Calculated properties

1. PtNiGeSi in P21/m, (010) surface, 7.1 Å film: PET-OMat-S (machine-learned potential) surface energy 1.31 J/m²
2. TiAlO3 in R3c, (11-20) surface, 9.9 Å film: MACE-MPA-0 (machine-learned potential) surface energy 1.20 J/m²
3. TaNbAsP in Imm2, (010) surface, 3.4 Å film: SevenNet-l3i5 (machine-learned potential) surface energy 1.61 J/m²
4. tetragonal SrCaPCl (110) in P4/mmm, t_film = 15.2 Å: PBEsol surface energy 0.34 J/m²
5. orthorhombic PdNiGeSi (110) in Pmm2, t_film = 4.7 Å: PBE surface energy 0.67 J/m²
6. L12 PtCu3 (111), t_film = 8.6 Å: r2SCAN surface energy 1.61 J/m²
7. CdHgSSe in R3m, (11-20) surface, 8.5 Å film: PET-OMat-S (machine-learned potential) surface energy 0.19 J/m²
8. WMoSi4 in Cmmm, (010) surface, 11.7 Å film: PET-OMAD-S (machine-learned potential) surface energy 2.45 J/m²